With PET-OMat-S (machine-learned potential), we obtain for Sc4InYN6 (C2/m) (remark: without LO-TO splitting) an ω_max(Γ) of 592 cm⁻¹.

With rVV10, we obtain for TaSn3S4Se4 (P3m1) (remark: without LO-TO splitting) an ω_max(Γ) of 326 cm⁻¹.

Calculations on Cs2MnCl4Br2 (I4/mmm) with BLYP (remark: without LO-TO splitting) yield an ω_max(Γ) of 312 cm⁻¹.

With GGA-PBEsol, we obtain for Li2GeSe3 (No. 44) (+1% biaxial strain in the (001) plane) (remark: without LO-TO splitting) an ω_max(Γ) of 361 cm⁻¹.

With r2SCAN+D3(BJ), we obtain for Ti3S3Se2Te (R3) (at 1 GPa) (remark: without LO-TO splitting) an ω_max(Γ) of 367 cm⁻¹.

With GGA-PBEsol, we obtain for BaMg2P2O8 (No. 147) (remark: without LO-TO splitting) an ω_max(Γ) of 1157 cm⁻¹.

With SevenNet-0 (machine-learned potential), we obtain for BiSO (No. 139) (remark: without LO-TO splitting) an ω_max(Γ) of 446 cm⁻¹.

Calculations on selenium hexafluoride (No. 229) (at 8 GPa) with rVV10 (remark: without LO-TO splitting) yield an ω_max(Γ) of 711 cm⁻¹.